DFT results

Na4(AsO4)(OH) in Pnma
functional: r²SCAN
electron mass (along a): 0.47 m_e
electron mass (along c): 0.48 m_e
electron mass (along b): 0.49 m_e

Eu2W3O12 in C2/c
functional: r²SCAN
electron mass (at 11° from a): 31 m_e

LaMg2CrN4 in Pmn2_1
functional: r²SCAN
electron mass (along b): 1.2 m_e
electron mass (along c): 2.1 m_e
electron mass (along a): 39 m_e

LaMn2CmO6 in Pmc2_1
functional: r²SCAN+U
electron mass (along a): 0.46 m_e
electron mass (along b): 2.6 m_e
electron mass (along c): 3.2 m_e

Nd2MoN4 in Fddd
functional: r²SCAN
electron mass (along a): 0.24 m_e
electron mass (along b): 0.45 m_e
electron mass (along c): 0.56 m_e

YSeF in Cmcm
functional: r²SCAN
electron mass (along a): 1.1 m_e
electron mass (along c): 2.1 m_e
electron mass (along b): 11 m_e

TlLaBr in P-3m1
functional: r²SCAN+rVV10
electron mass (in the ab plane): 0.69 m_e
electron mass (along c): 0.82 m_e

K2GaAlTe4 in I-4
functional: r²SCAN+rVV10
electron mass (in the ab plane): 2.4 m_e
electron mass (along c): 1.0 m_e

NaLiGe2Cl6 in R3
functional: r²SCAN+rVV10
electron mass (in the ab plane): 1.4 m_e
electron mass (along c): 1.1 m_e

Fe2OF3 in Cmcm
functional: r²SCAN+U
electron mass (along c): 1.8 m_e
electron mass (along a): 31 m_e
electron mass (along b): 40 m_e

beta-SeO2
functional: r²SCAN+rVV10
electron mass (along a): 0.44 m_e
electron mass (along b): 2.3 m_e
electron mass (along c): 6.4 m_e

YAg2ScO4 in P-3m1
functional: r²SCAN
electron mass (in the ab plane): 1.1 m_e
electron mass (along c): 0.34 m_e

Rb2GeSi3O9 in P6_3/m
functional: r²SCAN
electron mass (in the ab plane): 0.49 m_e
electron mass (along c): 0.40 m_e

La2SiO5 in P2_1/c
functional: r²SCAN
electron mass (at 13° from a): 22 m_e
electron mass (along b): 24 m_e
electron mass (at 13° from the normal to the ab plane): 28 m_e

LiSmW2O8 in P-1
functional: r²SCAN
electron mass (at 13° from a): 3.8 m_e
electron mass (at 13° from the normal to the ab plane): 5.4 m_e
electron mass (at 19° from the normal to the ac plane): 19 m_e

K3LaSm2S6 in C2/m
functional: r²SCAN+rVV10
electron mass (along b): 0.56 m_e
electron mass (at 3° from a): 0.57 m_e
electron mass (at 3° from the normal to the ab plane): 0.71 m_e

C16H19NO2S in P-1
functional: r²SCAN+rVV10
electron mass (at 18° from a): 11 m_e
electron mass (at 17° from [011]): 16 m_e
electron mass (at 24° from the normal to the ac plane): 30 m_e

Cs2WS4 in Pnma
functional: r²SCAN+rVV10
electron mass (along b): 1.1 m_e
electron mass (along a): 1.8 m_e
electron mass (along c): 2.4 m_e

Rb2NbCl4F2 in C2/m
functional: r²SCAN+rVV10
electron mass (along b): 8.7 m_e
electron mass (along a): 12 m_e

Fr2SrTa2O7 in I4/mmm
functional: r²SCAN
electron mass (in the ab plane): 0.32 m_e

CaCuF5 in P2_1/c
functional: r²SCAN
electron mass (along c): 1.9 m_e
electron mass (along b): 40 m_e

Pm3MgAlS7 in P63
functional: r²SCAN
electron mass (in the ab plane): 3.1 m_e
electron mass (along c): 0.98 m_e

CrF3 in Pnma
functional: r²SCAN+U
electron mass (along b): 1.6 m_e
electron mass (along a): 1.7 m_e
electron mass (along c): 1.9 m_e

Na4SrSi3O9 in R32
functional: r²SCAN
electron mass (in the ab plane): 0.48 m_e
electron mass (along c): 0.47 m_e